Computed values

[DFT (r2SCAN)] amorphous InGaZnO₄, In atom (bonded to 6 O; to 5 O without the defect; 3.55 Å from the defect) at an O vacancy (charge +2; the missing O was bonded to 2 In and 1 Zn; nearest metals In at 2.2 Å, Ga at 2.4 Å, Zn at 2.7 Å, Ga at 3.0 Å and In at 3.0 Å) (remark: such values missed their lab check, which had only other elements; a learned potential made the glass): indium-115 quadrupolar coupling C_Q = -156 MHz, quadrupolar asymmetry = 0.67